Simulation summary

NaAg$_2$PS$_4$ (I-42m), $\mathrm{Si_{P}}$, 1-in-4 replacement
functional: PBEsol
substitution energy: -0.66 eV

CuH$_6$N$_2$Br (C2/c), $\mathrm{Pb_{Cu}}$, 1-in-4 replacement
functional: HSE06+D3(BJ)
remark: doubtful: it includes the strain energy of another functional's geometry
substitution energy: 0.92 eV